{"formula": "BaRhN", "sg": "P42/mmc", "xc": "DFT-r2SCAN", "resistivity times mean free path along worst axis [×10⁻¹⁶ Ω m²]": 402}
{"formula": "orthorhombic Ir2Nb3Ru3", "sg": "No. 47", "xc": "DFT-r2SCAN", "resistivity times mean free path along worst axis [×10⁻¹⁶ Ω m²]": 16.4}
{"formula": "hexagonal AsCaRh", "sg": "No. 189", "xc": "DFT-r2SCAN", "resistivity times mean free path along worst axis [×10⁻¹⁶ Ω m²]": 303}
{"formula": "orthorhombic Cu11La3", "sg": "No. 71", "xc": "DFT-r2SCAN", "resistivity times mean free path along worst axis [×10⁻¹⁶ Ω m²]": 32.2}
{"formula": "tetragonal In4La3Sr", "sg": "No. 123", "xc": "DFT-r2SCAN", "resistivity times mean free path along worst axis [×10⁻¹⁶ Ω m²]": 24.6}
{"formula": "monoclinic In3N3Y2Zr4", "sg": "No. 15", "xc": "DFT-r2SCAN", "resistivity times mean free path along worst axis [×10⁻¹⁶ Ω m²]": 79.4}
{"formula": "tetragonal Al3CuPd4", "sg": "No. 123", "xc": "DFT-r2SCAN", "resistivity times mean free path along worst axis [×10⁻¹⁶ Ω m²]": 11.5}
{"formula": "Na3MnAs2", "sg": "Ibam", "xc": "DFT-r2SCAN", "resistivity times mean free path along worst axis [×10⁻¹⁶ Ω m²]": 133, "spin polarisation of current [%]": 100}
{"formula": "monoclinic Au8In3Sr3", "sg": "No. 12", "xc": "DFT-r2SCAN", "resistivity times mean free path along worst axis [×10⁻¹⁶ Ω m²]": 29.3}
{"formula": "tetragonal Ba2Ga3Pt4Sc", "sg": "No. 115", "xc": "DFT-r2SCAN", "resistivity times mean free path along worst axis [×10⁻¹⁶ Ω m²]": 49.5}
{"formula": "orthorhombic Ge4Pt5Sr2", "sg": "No. 69", "xc": "DFT-r2SCAN", "resistivity times mean free path along worst axis [×10⁻¹⁶ Ω m²]": 29.9}
{"formula": "Ta3FeRu2", "sg": "Cmmm", "xc": "DFT-r2SCAN", "resistivity times mean free path along worst axis [×10⁻¹⁶ Ω m²]": 23.7, "spin polarisation of current [%]": 12}
{"formula": "tetragonal AlIr2SiSr2", "sg": "No. 99", "xc": "DFT-r2SCAN", "resistivity times mean free path along worst axis [×10⁻¹⁶ Ω m²]": 21.8}
{"formula": "tetragonal Ca8Mg", "sg": "No. 139", "xc": "DFT-r2SCAN", "resistivity times mean free path along worst axis [×10⁻¹⁶ Ω m²]": 20.4}
{"formula": "Sc3Ni7Ga2", "sg": "R-3m", "xc": "DFT-r2SCAN", "resistivity times mean free path along worst axis [×10⁻¹⁶ Ω m²]": 20.7}
{"formula": "In2USnTe4", "sg": "P2/m", "xc": "r2SCAN+rVV10", "resistivity times mean free path along worst axis [×10⁻¹⁶ Ω m²]": 87.9}
{"formula": "tetragonal As2Ni2Sr", "sg": "No. 139", "xc": "DFT-r2SCAN", "resistivity times mean free path along worst axis [×10⁻¹⁶ Ω m²]": 22.1}
{"formula": "rhombohedral MgSe8Sr3Y3", "sg": "No. 166", "xc": "r2SCAN+rVV10", "resistivity times mean free path along worst axis [×10⁻¹⁶ Ω m²]": 47.0}
{"formula": "rhombohedral Ir3Sr", "sg": "No. 166", "xc": "DFT-r2SCAN", "resistivity times mean free path along worst axis [×10⁻¹⁶ Ω m²]": 18.1}
{"formula": "tetragonal AuBaGe3", "sg": "No. 107", "xc": "DFT-r2SCAN", "resistivity times mean free path along worst axis [×10⁻¹⁶ Ω m²]": 68.3}
{"formula": "LaScMg4", "sg": "Cm", "xc": "DFT-r2SCAN", "resistivity times mean free path along worst axis [×10⁻¹⁶ Ω m²]": 48.9, "spin polarisation of current [%]": -11}
{"formula": "tetragonal Cu2MgSr2", "sg": "No. 127", "xc": "DFT-r2SCAN", "resistivity times mean free path along worst axis [×10⁻¹⁶ Ω m²]": 17.8}
{"formula": "hexagonal AgAuZn", "sg": "No. 194", "xc": "DFT-r2SCAN", "resistivity times mean free path along worst axis [×10⁻¹⁶ Ω m²]": 9.89}
{"formula": "orthorhombic InIrLa2", "sg": "No. 63", "xc": "DFT-r2SCAN", "resistivity times mean free path along worst axis [×10⁻¹⁶ Ω m²]": 41.7}
{"formula": "tetragonal AlTe2Ti5", "sg": "No. 140", "xc": "DFT-r2SCAN", "resistivity times mean free path along worst axis [×10⁻¹⁶ Ω m²]": 23.2, "spin polarisation of current [%]": 11}
{"formula": "monoclinic P3V5Zr", "sg": "No. 11", "xc": "DFT-r2SCAN", "resistivity times mean free path along worst axis [×10⁻¹⁶ Ω m²]": 60.4}
{"formula": "hexagonal C2GeNTa4", "sg": "No. 187", "xc": "DFT-r2SCAN", "resistivity times mean free path along worst axis [×10⁻¹⁶ Ω m²]": 19.8}
{"formula": "hexagonal Au2SnSr", "sg": "No. 194", "xc": "DFT-r2SCAN", "resistivity times mean free path along worst axis [×10⁻¹⁶ Ω m²]": 57.0}
{"formula": "Rh2Sb", "sg": "Pnma", "xc": "DFT-r2SCAN", "resistivity times mean free path along worst axis [×10⁻¹⁶ Ω m²]": 27.9}
{"formula": "rhombohedral Ir2La4Se", "sg": "No. 166", "xc": "r2SCAN+rVV10", "resistivity times mean free path along worst axis [×10⁻¹⁶ Ω m²]": 136}
{"formula": "monoclinic Mo2Se3Te", "sg": "No. 6", "xc": "r2SCAN+rVV10", "resistivity times mean free path along worst axis [×10⁻¹⁶ Ω m²]": 386}
{"formula": "La6P5Te", "sg": "C2/m", "xc": "r2SCAN+rVV10", "resistivity times mean free path along worst axis [×10⁻¹⁶ Ω m²]": 43.8}